Calculated properties

| Formula | Space group | Theory | Remark | V/N [Å3/atom] |
|---|---|---|---|---|
| CoFe2Mn2 | Fmmm | r2SCAN | doubtful: it relaxed to a cell whose proportions differ from the given one's by over 8% | 12.7 |
| Ni5ZrB2 | Immm | PBEsol | - | 10.3 |
| Bi4Ca4O8IBrCl2 | Cm | r2SCAN | - | 20.0 |
| NaSnF2Br | P21/m | PBEsol | - | 20.4 |